First-principles data

crystal	space group	case	functional	remark	result	lab value
(100) VRh surface	Cmmm	film 17.3 angstroms in thickness	GGA-PBEsol	-	calculated bandgap 0.0 eV	-
ordered PbS0.25Te0.5Se0.25	I4/mmm	-	r2SCANh	doubtful: it includes the strain energy of another functional's geometry	formation energy referenced to the P4/mmm phases of Pb4STe3 and Pb4SSe3 8.171 meV atom⁻¹	-
ZrCoGe	Pnma	(001) surface, 3.6 Å film	DFT-LDA	-	vacuum work function 3.8 eV	-
Ag2F5	P-1	substitutional Hg on the Ag site (site 3 of 4), 1/8 substitution	v2-sregTM	-	N(E) within ~0.4 eV of EF 0.245 states/eV per atom	-
RbIrTe2	R-3m	(11-20) surface, 4.1 Å film	GGA-PBEsol	-	E_surf 0.5 J/m2	-
(100) NbCoGe surface	Pnma	film 9.4 angstroms in thickness	HSE03	-	calculated bandgap 0.0 eV	-
(010) LaScC surface	Pmmn	film 18.3 angstroms in thickness	HSE06 hybrid DFT	-	N(E) within ~0.2 eV of EF 0.501 states/eV per atom	-
Ti4Ir3	-	thin (10-10)-oriented layer, t ≈ 13 Å, outermost Ti atoms replaced with Zr	r2SCAN meta-GGA	-	vacuum work function 3.3 eV	-
Mg3Cu8In	Cm	Mn substituting for Cu (site 1 of 4), 1 in 24	HSE06 hybrid DFT	doubtful	M_tot per cell 3.513 μ_B	-
Tl2TiFCl4	P4/mmm	substitutional Br on the Cl site, 1/16 substitution	r2SCAN meta-GGA	-	calculated highest occupied to lowest unoccupied eigenvalue gap 0.479 eV	-
Te	P3_121	-	r2SCAN meta-GGA	-	lattice constant a 4.633 Å; length of lattice vector c 5.899 Å	a = 4.457, c = 5.927 Å (trigonal (A8))
Ta4Nb3W3	Amm2	-	HSE06 hybrid DFT	-	volume 17 Å³/atom	-
Cs2ZnSnSe4	I-42m	-	PET-OMat-S (machine-learned potential)	-	volume 34 Å³/atom	-
(101) Mg3AuAg2 surface	P4/mmm	film 9.3 angstroms in thickness	HSE06 hybrid DFT	-	N(E) within ~0.2 eV of EF 0.318 states/eV per atom	-
MgCo2P2	I4/mmm	substitutional Ca on the Mg site, 1/5 substitution	r2SCAN meta-GGA	-	N(E) within ~0.4 eV of EF 0.580 states/eV per atom	-
MgRuO4	-	thin (001)-oriented layer, t_film ≈ 8 Å, surface ∥ parent {101}_tet	GGA-PBEsol	-	N(E) within ~0.2 eV of EF 0.849 states/eV per atom	-